We ran r²SCAN on a Ga atom (bonded to 5 O; 2.76 Å from the defect) (the higher in shift of 2 such) at interstitial H (charge -1; as a hydroxyl; nearest metals Ga at 2.6 Å, Ga at 2.6 Å, Ga at 2.8 Å, Ga at 2.8 Å and In at 3.0 Å) in a-InGaO (In:Ga = 1:5) (remark: not checked against measurements; a learned potential made the glass; the structure isn't a minimum in HSE06; metals trap two of the electrons, and in HSE06 such forms are almost never as stable as charge +1; includes a lasting rearrangement of the glass; without the cell's charged background, about 0.2 eV higher per unit of positive charge; with the core hole its sign may differ) and found that its Ga 1s binding energy shift in the initial-state approximation, relative to the Ga mean in the pristine film is 0.47 eV and its initial-state contribution to the Ga 1s binding energy shift, referenced to the same atom with no defect present is 0.47 eV.
When a Ga atom (bonded to 4 O; 3.51 Å from the defect) at an O vacancy (charge 0; the missing O was bonded to 2 Ga and 1 Zn; nearest metals Zn at 1.3 Å, Ga at 1.6 Å, Ga at 2.8 Å, Ga at 3.2 Å and Ga at 3.5 Å) in a-GaZnO (Ga:Zn = 2:1) is calculated with r²SCAN (remark: not checked against measurements; a learned potential made the glass; includes a lasting rearrangement of the glass; with the core hole its sign may differ), the Ga 1s binding energy shift in the initial-state approximation, relative to the Ga mean in the pristine film is 0.05 eV and the initial-state contribution to the Ga 1s binding energy shift, referenced to the same atom with no defect present is 0.56 eV.